CCSD(T)//ωB97X-D3(BJ) predicts that the TaF₅⁻ + AsH₃⁺ ion-pair channel of gas-phase TaF₅(AsH₃) under electron impact (remark: not checked against measurements) has a thermodynamic threshold energy at 0 K of 8.98 eV.
PBE0-D3(BJ)//ωB97X-D3(BJ) gives the SbH(NiPr₂) + H⁺ + 2e⁻ channel in the electron ionization of gas-phase SbH₂(NiPr₂) (remark: not checked against measurements) a thermodynamic threshold energy at 0 K of 16.12 eV.
B2GP-PLYP-D3(BJ)//ωB97X-D3(BJ) gives the gas-phase dissociative ionization e⁻ + Te(NH2)(NHtBu) → Te(NH2) + NHtBu⁺ (rearranged) + 2 e⁻ (remark: not checked against measurements) a thermodynamic threshold energy at 0 K of 7.07 eV.
B2GP-PLYP-D3(BJ)//ωB97X-D3(BJ) predicts that the gas-phase dissociative ionization e⁻ + Co(MeCp)(chd) → Co(chd) + MeCp⁺ + 2 e⁻ (chd: 1,3-cyclohexadiene) (remark: not checked against measurements; the double hybrid and the other functionals disagree; a ground state's spin is unsure; spin-contaminated) has a thermodynamic threshold energy at 0 K of 13.82 eV.
PBE0-D3(BJ)//ωB97X-D3(BJ) gives SbH₂⁻ formation through loss of neutral NiPr₂ in DEA to gaseous SbH₂(NiPr₂) (remark: not checked against measurements) a thermodynamic threshold energy at 0 K of 0.58 eV.
PBE0-D3(BJ)//ωB97X-D3(BJ) gives the gas-phase ion-pair formation e⁻ + InCl2(SMe) → InCl2⁻ + SMe⁺ (rearranged) + e⁻ (remark: not checked against measurements) a thermodynamic threshold energy at 0 K of 7.50 eV.
ωB97M-V//ωB97X-D3(BJ) gives the neutral F-loss channel leading to rearranged TaF₃(NiPr₂)⁻ in gas-phase DEA to TaF₄(NiPr₂) (remark: not checked against measurements) a thermodynamic threshold energy at 0 K of 4.89 eV.
B2GP-PLYP-D3(BJ)//ωB97X-D3(BJ) predicts that the gas-phase dissociative electron attachment e⁻ + CoH(iPr-amd) → CoH + iPr-amd⁻ (iPr-amd: N,N'-diisopropylacetamidinato) (remark: not checked against measurements; spin-contaminated; an electronic state is unsure) has a thermodynamic threshold energy at 0 K of 2.25 eV.
PBE0-D3(BJ)//ωB97X-D3(BJ) gives the gas-phase dissociative ionization e⁻ + GeMe3(NiPr2) → GeMe3⁺ + NiPr2 + 2 e⁻ (remark: not checked against measurements) a thermodynamic threshold energy at 0 K of 9.22 eV.
CCSD(T)//ωB97X-D3(BJ) gives the gas-phase dissociative ionization e⁻ + SiMe3(OiPr) → SiMe3 + OiPr⁺ (rearranged) + 2 e⁻ (remark: not checked against measurements) a thermodynamic threshold energy at 0 K of 10.86 eV.
PBE0-D3(BJ)//ωB97X-D3(BJ) gives the gas-phase dissociative electron attachment e⁻ + BH(tBu)2 → B(tBu)2⁻ + H (remark: not checked against measurements; a ground state's spin is unsure) a thermodynamic threshold energy at 0 K of 4.30 eV.
PBE0-D3(BJ)//ωB97X-D3(BJ) predicts that the gas-phase dissociative ionization e⁻ + Mo(NtBu)2(NMe2)2 → Mo(NtBu)2(NMe2) + NMe2⁺ (rearranged) + 2 e⁻ (remark: not checked against measurements) has a thermodynamic threshold energy at 0 K of 9.01 eV.
PBE0-D3(BJ)//ωB97X-D3(BJ) gives the gas-phase dissociative electron attachment e⁻ + Ru(CO)4(py) → Ru(CO)3(py)⁻ + CO (py: pyridine) (remark: not checked against measurements) a thermodynamic threshold energy at 0 K of 0.13 eV.
ωB97M-V//ωB97X-D3(BJ) gives the gas-phase dissociative ionization e⁻ + Se(OH)(OtBu) → Se(OH) + OtBu⁺ (rearranged) + 2 e⁻ (remark: not checked against measurements) a thermodynamic threshold energy at 0 K of 8.30 eV.
CCSD(T)//ωB97X-D3(BJ) gives the gas-phase dissociative ionization e⁻ + CrO2H(OiPr) → Cr(O)H(OiPr)⁺ + O + 2 e⁻ (remark: not checked against measurements; some of this molecule's thresholds have a large triples correction) a thermodynamic threshold energy at 0 K of 13.88 eV.
CCSD(T)//ωB97X-D3(BJ) gives the gas-phase dissociative electron attachment e⁻ + AsH(NEtMe)2 → AsH(NEtMe) + NEtMe⁻ (remark: not checked against measurements) a thermodynamic threshold energy at 0 K of 1.74 eV.
r2SCAN-D4//ωB97X-D3(BJ) gives the gas-phase dissociative ionization e⁻ + Ti(NMe2)(OH) → Ti(OH) + NMe2⁺ (rearranged) + 2 e⁻ (remark: not checked against measurements; a ground state's spin is unsure) a thermodynamic threshold energy at 0 K of 9.53 eV.
r2SCAN-D4//ωB97X-D3(BJ) gives the gas-phase dissociative electron attachment e⁻ + BCl2(NC4H8) → BCl(NC4H8)⁻ + Cl (ligand: pyrrolidino) (remark: not checked against measurements) a thermodynamic threshold energy at 0 K of 4.73 eV.
r2SCAN-D4//ωB97X-D3(BJ) gives the gas-phase ion-pair formation e⁻ + AsMe2(NiPr2) → AsMe2⁻ + NiPr2⁺ (rearranged) + e⁻ (remark: not checked against measurements) a thermodynamic threshold energy at 0 K of 6.24 eV.
B2GP-PLYP-D3(BJ)//ωB97X-D3(BJ) gives the gas-phase dissociative electron attachment e⁻ + LaCl2(OEt) → LaCl2 + OEt⁻ (remark: not checked against measurements) a thermodynamic threshold energy at 0 K of 3.35 eV.
B2GP-PLYP-D3(BJ)//ωB97X-D3(BJ) gives the gas-phase dissociative electron attachment e⁻ + NbF5(OMe2) → NbF5⁻ + Me2O (remark: not checked against measurements) a thermodynamic threshold energy at 0 K of -0.80 eV.
CCSD(T)//ωB97X-D3(BJ) predicts that the gas-phase dissociative ionization e⁻ + YCl3(SMe2) → YCl3⁺ + Me2S + 2 e⁻ (remark: not checked against measurements) has a thermodynamic threshold energy at 0 K of 12.01 eV.
r2SCAN-D4//ωB97X-D3(BJ) predicts that the gas-phase ion-pair formation e⁻ + WCl4(OiPr)2 → WCl3(OiPr)2⁺ + Cl⁻ + e⁻ (remark: not checked against measurements) has a thermodynamic threshold energy at 0 K of 6.21 eV.
B2GP-PLYP-D3(BJ)//ωB97X-D3(BJ) predicts that electron-attachment-induced ligand dissociation of gaseous NbF₅(py) into NbF₅⁻ and py (py: pyridine) (remark: not checked against measurements) has a thermodynamic threshold energy at 0 K of -0.46 eV.